Crystal	Functional	CCSD(T) lattice energy [kJ mol⁻¹]
carbon dioxide-I	CCSD(T) on pairs of molecules (with Hartree-Fock, MP2 and D4 for the rest)	28.8